LaLuSi (#139); r²SCAN+rVV10; formation enthalpy -0.66 eV per atom
Ta3Mo2C4 (#166), (10-17) surface; r²SCAN+rVV10; work function 3.72 eV
SrPdF4 (I4/mcm); HSE06; calculated smallest valence-to-conduction band separation at the same k-point 3.61 eV
Ca2SnS4 (#65); r2SCAN; mean atomic volume 25.3 Å^3/atom